Computed values

Be2Cd2Se3Te (space group Pmm2, orthorhombic) by PBE (remark: doubtful) -> static relative permittivity 11.0
Mg2SiGeO6 (space group R3) by PBEsol (remark: doubtful: it includes the strain energy of another functional's geometry) -> ΔHf -2.56 eV per atom
PbAs2O6 (space group P-31m, trigonal) by PBEsol -> VRH shear modulus G 58.49 GPa, Hill-averaged Young's modulus 151.7 GPa, C11 271.9 GPa, C12 113.3 GPa, C13 67.25 GPa
BiVS4 (space group P-6m2, hexagonal), spins ferromagnetic by MS2 -> net magnetization 0.18 μB/atom
Li6PAs (space group P-6m2), +1.5% biaxial strain in the (10-10) plane by optB86b-vdW -> mh* (harmonic average over directions) 0.502 m0, E_strained − E_unstrained 1.685 meV per atom, average of the two in-plane principal stresses (tension taken as positive) 1.367 GPa
MgCo2F8 (space group I422, tetragonal) by r2SCAN -> calculated Eg sampled on the k-grid (possibly larger than the full-zone gap, set to 0 when less than 0.1 eV) 1.14 eV
Sc2InAl2N5 (space group Immm, orthorhombic), +3% uniaxial strain along [100] by r2SCAN -> mh* (harmonic average over directions) 0.590 m0, E_strained − E_unstrained 11.38 meV per atom, uniaxial stress σ (positive in tension) 11.43 GPa
Ni (space group Fm-3m), +1.5% biaxial strain in the (001) plane, other dimensions held by SevenNet-0 (machine-learned potential) -> E_strained − E_unstrained 7.047 meV per atom, average of the two in-plane principal stresses (tension taken as positive) 6.733 GPa
CoMnP (space group P-62m, hexagonal), +0.75% uniaxial strain along [1-100] by PBEsol -> electronic density of states near the Fermi level (within about 0.2 eV) 0.591 states/eV per atom, spin polarization near EF -22.14 %, maximum spin magnetic moment on a single atom 2.643 μ_B, E_strained − E_unstrained 0.521 meV per atom, uniaxial stress σ (positive in tension) 2.104 GPa
PbTiS3 (space group Pm-3m), at 6 GPa by PBEsol -> volume per atom 19.6 Å^3/atom
NiN6H12O4 (space group C2/m, monoclinic), +2.4% uniaxial strain along [010] by r2SCAN+rVV10 -> maximum spin magnetic moment on a single atom 1.572 μ_B, E_strained − E_unstrained 0.219 meV per atom, uniaxial stress σ (positive in tension) 0.717 GPa
kesterite-type copper zinc tin sulfide, +4.5% uniaxial strain along [100] by PET-OMAD-S+D3(BJ) (machine-learned potential) -> E_strained − E_unstrained 5.225 meV per atom, uniaxial stress σ (positive in tension) 2.135 GPa